Cr2 Mn1 O8 Tl1 (C2/m) by r2SCAN+U => maximum spin moment within an atomic sphere 3.29 μB